Task: estimate the DFT (r2SCAN) result for TiAl3-type NbGa₃.
Answer: magnetic moment 0.00 μB per atom